{"formula": "cubic MgZrIrAl", "sg": "F-43m, No. 216", "case": "(110) facet, 4.5 Å thin film", "xc": "r²SCAN", "ionization energy [eV]": 3.9}
{"formula": "BaPt2Ga2", "sg": "P4/nmm", "case": "neutral Ba vacancy, 30-atom cell, from the pure elements", "xc": "HSE06", "remark": "doubtful: it includes the strain energy of another functional's geometry", "defect formation enthalpy ΔHf [eV]": 3.3}
{"formula": "orthorhombic Sc2ZnN", "sg": "Cmcm, No. 63", "case": "(001) facet, 8.8 Å thin film", "xc": "r²SCAN", "average nearest-neighbor distance ⟨dNN⟩ [Å]": 2.293, "extent of the slab's atomic coordinates along the surface normal [Å]": 6.685, "minimum interatomic distance [Å]": 2.159}
{"formula": "tetragonal Sc2MoSi2", "sg": "P4/mbm, No. 127", "case": "(100) facet, 10.0 Å thin film", "xc": "LDA", "remark": "doubtful: it includes the strain energy of another functional's geometry", "surface energy σ [J/m²]": 2.5}
{"formula": "trigonal MgLaPd2Ge2", "sg": "P-3m1, No. 164", "xc": "PBEsol", "V/N [A^3/atom]": 19}
{"formula": "tetragonal Ni2AuZn", "sg": "I4/mmm, No. 139", "xc": "r²SCAN", "DOS within ~0.4 eV of EF [states/eV per atom]": 1.030}
{"formula": "HfNi2Si2", "sg": "I4/mmm", "case": "Al substituting for Ni, 1 in 10", "xc": "PBEsol", "ΔE_sub [eV]": 1.1}
{"formula": "Ta2GaC MAX phase", "case": "silver at the gallium position (Ag_Ga), site fraction 1/8", "xc": "PET-MAD-S 1.6 (machine-learned potential)", "ΔE_sub [eV]": 1.3}
{"formula": "Zn2In3", "sg": "P4/mbm", "case": "(100) surface, 14.4 Å film", "xc": "HSE06", "DOS within ~0.2 eV of EF [states/eV per atom]": 0.299}
{"formula": "orthorhombic ordered InP0.4As0.2Sb0.4", "sg": "Imm2, No. 44", "case": "(100) facet, 4.4 Å thin film", "xc": "PBEsol", "surface energy σ [J/m²]": 0.4}
{"formula": "Rb6Ag3Cr3Se2Cl16", "sg": "P1", "case": "close pair", "xc": "PBEsol+DMFT", "maximum dynamically screened moment of a d shell in the paramagnetic state [Bohr magnetons]": 3.224, "largest unscreened (instantaneous) d-shell local moment [Bohr magnetons]": 3.402}
{"formula": "Au5Sn", "sg": "R32", "case": "Pd substituting for Sn, 1 in 4", "xc": "r²SCAN", "remark": "doubtful", "DOS within ~0.4 eV of EF [states/eV per atom]": 0.347}
{"formula": "monoclinic Hf4TaSe10", "sg": "C2/m, No. 12", "xc": "r2SCAN+rVV10", "DOS within ~0.4 eV of EF [states/eV per atom]": 0.262}
{"formula": "tetragonal VMo4Ir5", "sg": "P4/mmm, No. 123", "case": "(110) facet, 7.7 Å thin film", "xc": "r²SCAN", "surface energy σ [J/m²]": 3.3}
{"formula": "RbKPb2I6", "sg": "R3", "case": "neutral K interstitial, 30-atom cell, from the pure elements", "xc": "r2SCAN+rVV10", "defect formation enthalpy ΔHf [eV]": -0.8}
{"formula": "cubic TaNbMoMn", "sg": "F-43m, No. 216", "case": "neutral manganese vacancy (V_Mn), 32-atom supercell", "xc": "optPBE-vdW", "DOS within ~0.4 eV of EF [states/eV per atom]": 0.785}
{"formula": "monoclinic W5Mo7", "sg": "C2/m, No. 12", "case": "(100) facet, 13.3 Å thin film", "xc": "r2SCAN+SOC", "remark": "doubtful", "DOS within ~0.2 eV of EF [states/eV per atom]": 0.607}
{"formula": "Ag2In2Se3Te", "sg": "C2", "xc": "PBE0+SOC", "calculated maximum gap around the Fermi energy [eV]": 1.496, "calculated gap between the highest occupied and lowest unoccupied levels [eV]": 1.496}
{"formula": "Zr3O2", "case": "(10-11) film, about 12 Å thick, with Sn for the outermost Zr", "xc": "PBEsol", "DOS within ~0.2 eV of EF [states/eV per atom]": 0.316}
{"formula": "tetragonal IrIn5", "sg": "I4/mcm, No. 140", "xc": "OFR2", "DOS within ~0.4 eV of EF [states/eV per atom]": 0.366}
{"formula": "monoclinic CdSbO2F", "sg": "P21/m, No. 11", "case": "isolated sheet, layer number N = 1", "xc": "rVV10", "ionization energy [eV]": 6.4}
{"formula": "alpha-Sn", "sg": "Fd-3m, No. 227", "case": "substitutional platinum (Pt_Sn), site fraction 1/32", "xc": "LDA", "DOS within ~0.4 eV of EF [states/eV per atom]": 0.259}
{"formula": "BiSbTe2Se", "case": "isolated sheet", "xc": "r²SCAN", "ionization energy [eV]": 5.5}
{"formula": "tetragonal IrIn3", "sg": "P42/mnm, No. 136", "case": "silver at the indium position (Ag_In) (8-fold site), site fraction 1/24", "xc": "r²SCAN", "DOS within ~0.4 eV of EF [states/eV per atom]": 0.315}
{"formula": "Li3Tl2Br5", "sg": "C2/m", "case": "neutral Li vacancy (4-fold site), 30-atom cell", "xc": "r²SCAN", "average displacement of first-nearest-neighbor atoms away from the defect site [Å]": 0.130, "largest host-atom relaxation distance [Å]": 0.215}
{"formula": "tetragonal LaYBi", "sg": "P4/nmm, No. 129", "case": "neutral yttrium vacancy (V_Y), pure-element reservoirs, 24-atom supercell", "xc": "HSE06", "remark": "doubtful: it includes the strain energy of another functional's geometry", "defect formation enthalpy ΔHf [eV]": 0.7}
{"formula": "monoclinic ScSb3Se4Te2", "sg": "Cm, No. 8", "case": "isolated sheet, layer number N = 1", "xc": "r2SCAN+D3(BJ)", "cleavage energy Ecl [J/m²]": 0.4}
{"formula": "tetragonal La5YAg4", "sg": "P4/mmm, No. 123", "case": "(101) facet, 11.0 Å thin film", "xc": "HSE06", "remark": "doubtful: it includes the strain energy of another functional's geometry", "surface energy σ [J/m²]": 1.0}
{"formula": "tetragonal Mn2AlSi", "sg": "I4/mmm, No. 139", "case": "(100) facet, 3.7 Å thin film", "xc": "PBEsol+SOC", "magnetic moment per atom [μB/atom]": 1.5}
{"formula": "monoclinic Ba2ZnO2Cl2", "sg": "C2/m, No. 12", "case": "neutral oxygen vacancy (V_O), 28-atom supercell", "xc": "DD-r2SCANH", "calculated maximum gap around the Fermi energy [eV]": 4.399, "calculated gap between the highest occupied and lowest unoccupied levels [eV]": 4.399}
{"formula": "ordered MoS0.5SeTe0.5", "case": "neutral molybdenum vacancy (V_Mo) (next to 2 S, 2 Se and 2 Te) in a sheet, 36-atom supercell", "xc": "HSE06", "calculated maximum gap around the Fermi energy [eV]": 0.528}
{"formula": "Rb2Zn3S4", "sg": "Ibam", "case": "Te substituting for S, 1 in 16", "xc": "HSE06", "ΔE_sub [eV]": 0.9}